Within HSE, Ti4VGe3 (space group I4/mcm) is found to have a calculated bandgap of 0.00 eV.
Experimentally, bulk In2Ag (C16, I4/mcm) has a band gap of 0 eV (a metal, no gap). Within vdW-DF-cx, φ-In2Ag (100) (film thickness 6.8 Å) is found to have a calculated bandgap of 0.00 eV.
Within HSE, the (0001) surface of CuZnAs (space group P-3m1) (14.4 Å film) is found to have a calculated bandgap of 0.00 eV.
Within GGA-PBEsol, Zn6La2Ge3 (10-10) (space group P-62m) (film thickness 19.7 Å) is found to have a calculated bandgap of 0.00 eV.
Cs2MgSnTe4 (space group I-42m) was studied in TASK, where its calculated bandgap equals 2.05 eV.
Within HSE06+D3(BJ), Pt2SnSSe5 (space group Cm) is found to have a calculated bandgap of 1.05 eV.
The (110) surface of Rb2MgCdF6 (space group Fm-3m) (11.9 Å film) was studied in BLYP+D3(BJ), where its calculated bandgap equals 2.91 eV.
Within HSE06+D3(BJ), HfSbSe4 (space group C2/m) is found to have a calculated bandgap of 0.00 eV.
A (10-10)-oriented film of Sn2ZnHf6 (slab thickness of about 13 Å, indexed in the ordered cell, Sn atoms nearest the surface replaced with In) was studied in HSE, where its calculated bandgap equals 0.00 eV.
Within BLYP, Ga4Rh2IrSr (10-10) (space group R-3m) (film thickness 4.8 Å) is found to have a calculated bandgap of 0.00 eV.
Within HSE, the (11-20) surface of MgAcReO6 (space group P312) (7.9 Å film) is found to have a calculated bandgap of 2.24 eV.
Ba2In2AsP (space group Pmn21) was studied in rMS-RPBEl, where its calculated bandgap equals 0.00 eV.
Within LDA, a sheet of AuNbS3 (space group P21/m) (2 layers) (remark: doubtful: the gap is so narrow that the bands may be crossed or inverted) is found to have a calculated bandgap of 0.04 eV.
Ag2YLa (110) (space group Fm-3m) (film thickness 5.2 Å) was studied in LDA, where its calculated bandgap equals 0.00 eV.
When bulk Ga (phase not stated) is measured, the band gap is 0 eV (a metal, no gap). Within HSE, Ga (010) (space group Cmcm) (film thickness 12.0 Å) is found to have a calculated bandgap of 0.00 eV.
InAgTi (100) (space group C2/m) (film thickness 7.1 Å) was studied in HSE12, where its calculated bandgap equals 0.00 eV.
Within LDA, ZnNb4Ti4 (100) (space group I4/mmm) (film thickness 14.0 Å) is found to have a calculated bandgap of 0.00 eV.
Within HSE, the (100) surface of Ba2Sc2Sb2P (space group I4/mmm) (7.4 Å film) is found to have a calculated bandgap of 0.00 eV.
Within HSE, GaCu3Cd2 (space group P63/mmc) is found to have a calculated bandgap of 0.00 eV.
GaZr3Hf3Sb2 (space group P-62m) was studied in HSE, where its calculated bandgap equals 0.00 eV.
Within sX-LDA, MoSeTe (space group P63mc) is found to have a calculated bandgap of 0.84 eV.
Within MS-B86bl, the (10-10) surface of Mg3La3Au2In (space group P-62m) (19.6 Å film) is found to have a calculated bandgap of 0.00 eV.
A (100)-oriented film of SnAg3 (~9 Å thick ({11-20} of the parent hexagonal lattice)) was studied in GGA-PBEsol, where its calculated bandgap equals 0.00 eV.
Within GGA-PBEsol, NiCo2Ru2Si10 (100) (space group C2/m) (film thickness 9.1 Å) is found to have a calculated bandgap of 0.00 eV.